Computed values

[ωB97X-D3(BJ)] the gas-phase reaction Hf(MeCp)2(CH3)2 + cyclo[OSiH2OSiH2OSiH2] → Hf(OSiH2OSiH2OSiH2CH3)(MeCp)2(CH3), second reactant: a molecular model of a siloxane ring of three Si; surface modeled: silica: Hirshfeld charge on the Hf in the product = 0.58 e, Hirshfeld charge on the Si at the reaction site in the product = 0.42 e
[ωB97X-D3(BJ)] gas-phase reaction Hf(MeCp)2(CH3)2 + cyclo[CH2SiH2CH2SiH2] → Hf(CH2SiH2CH2SiH2CH3)(MeCp)2(CH3), second reactant: a molecular model of a carbosilane ring of two Si; surface modeled: a low-k organosilicate: Hirshfeld charge on the Hf in the product = 0.53 e, Hirshfeld charge on the Si at the reaction site in the product = 0.33 e